We ran r²SCAN+rVV10 on a sheet of SnMoSe3Te (space group Pm) (1 layer) (remark: doubtful) and found that its work function is 5.56 eV.
We ran GAM on the (11-20) surface plane of rhombohedral intermetallic CoPd₃ (space group R-3m) (t_film = 8.1 Å) and found that its work function is 4.48 eV.
When the (110) surface of La3InGe (space group Fmmm) (5.8 Å film) is calculated with GGA-PBEsol, the work function is 3.05 eV.
When Ge substituting for Ga (site 3 of 3) in a sheet of InGa3Se4 (1 in 12) is calculated with r²SCAN+rVV10 (remark: doubtful), the work function is 4.37 eV.